DFT results

crystal	symmetry	case	theory	remark	result	observed
trigonal CdZn2S3(10-10)	P31m	17.5 Å film	DFT (r2SCAN)	-	surface energy γ 0.4 J m⁻²	-
tetragonal BaMg6Sn2	P4/mmm	neutral Sn-on-Mg antisite (14-fold site), 36-atom cell	TASK	-	average DOS within approximately ±0.4 eV of the Fermi level 0.268 states/eV per atom	-
tetragonal LaRuGe(100)	P4/nmm	17.2 Å film	hybrid DFT (HSE06)	doubtful: it includes the strain energy of another functional's geometry	surface energy γ 1.2 J m⁻²	-
tetragonal ordered GaAs0.6Sb0.4	I-4m2	-	r2SCAN+rVV10+SOC	doubtful: it includes the strain energy of another functional's geometry	formation energy per atom -0.3 eV/atom	-
monoclinic bismuth oxyselenide(001)	C2/c	11.5 Å film	DFT (LDA)	-	surface energy γ 0.6 J m⁻²	-
tetragonal cerium dicarbide(110)	I4/mmm	13.1 Å film	DFT (r2SCAN)	-	calculated band gap Eg 0.0 eV	bulk CeC2 (CaC2 type, I4/mmm): band gap 0 eV (metallic, no gap)
monoclinic SrY2Ni4Ga2	C2/m	-	DFT-PBEsol	without LO-TO splitting	top zone-centre optical mode 283 cm⁻¹	-
tetragonal Rh4PdAl5	P4/mmm	-	SevenNet-0 (machine-learned potential)	-	c44 57.96 GPa; Poisson's ratio (Voigt–Reuss–Hill average) 0.393; longitudinal acoustic velocity (polycrystalline average) 5.633 km/s; transverse sound velocity vt of the polycrystalline aggregate 2.363 km/s; Debye temperature from elastic wave velocities 332.2 K	-
Y3RhPd2InSn2	Amm2	-	DFT-PBEsol	-	bulk modulus B 107 GPa	-
orthorhombic TiSnS3Se	Imm2	-	PBEsol+DMFT	-	maximum long-time d-shell magnetic moment in the paramagnetic phase 0.049 μ_B; largest equal-time local magnetic moment of any d shell 1.417 μ_B	-
triclinic TiVMn2S8	P-1	-	r2SCAN+rVV10	-	average distance between V and its 6 nearest neighbours 2.368 Å	-
cubic Zr3Al2O	P4_132	-	DFT (r2SCAN)	-	a-axis length 7.368 Å	-
orthorhombic WSeTe	Pmmn	-	r2SCAN-L	doubtful: it includes the strain energy of another functional's geometry	formation energy per atom -0.3 eV/atom	-
trigonal K3Ta2PbO9	P-3m1	Rb at the K position (site 1 of 2), 1 in 6	DFT (r2SCAN)	-	average DOS within approximately ±0.4 eV of the Fermi level 0.465 states/eV per atom	-
orthorhombic La2AgCu(110)	Pmc2_1	11.0 Å film	DFT (r2SCAN)	-	surface energy γ 1.1 J m⁻²	-
rhombohedral SrMgAuAg	R3m	Hf at the Sr position, 1 in 13	MS-PBEl	doubtful: it includes the strain energy of another functional's geometry	energy of substitution 2.0 eV	-
triclinic ordered BaSe1.5S0.5	P1	neutral Ba monovacancy (site 2 of 2), 36-atom cell	DFT (r2SCAN)	-	average outward displacement of the defect's nearest neighbors -0.002 Å; maximum change in position of a host atom 0.184 Å	-
Ta8In2SnPbC4	Imm2	-	BEEF-vdW	doubtful: it includes the strain energy of another functional's geometry	formation energy per atom -0.3 eV/atom	-
rhombohedral CaZn2TeO6	R3	-	DFT (r2SCAN)	-	formation energy per atom -1.9 eV/atom	-
orthorhombic Hf5TaRu6	Immm	neutral Ta-on-Hf antisite (site 1 of 3), 24-atom cell, from the pure elements	vdW-DF-cx	doubtful: it includes the strain energy of another functional's geometry	formation enthalpy 1.1 eV	-
monoclinic Ca2CdI6	C2/m	2D form, 2 layers	HISS	-	calculated band gap Eg 4.1 eV	-
tetragonal Ti2NbSi2	P4/mbm	Mn at the Ti position, 1 in 12	HSE03	-	average DOS within approximately ±0.4 eV of the Fermi level 0.411 states/eV per atom; spin polarisation in the vicinity of the Fermi level 4.75 %; M_tot per cell 2.714 μ_B; largest on-site spin moment 3.773 μ_B	-
trigonal HfZr2SiC4(11-20)	P3m1	6.9 Å film	hybrid DFT (HSE06)	-	mean NN distance 2.011 Å; separation of the film's two opposite outermost atomic planes 5.385 Å; minimum distance between any two atoms 1.801 Å	-
InAl3SbAs3	P1	-	DFT (r2SCAN)	-	hole effective mass mh* harmonically averaged over directions 0.219 m_0; mixing energy relative to InAl3Sb4 and InAl3As4 in the Cm structure 22.55 meV/atom	-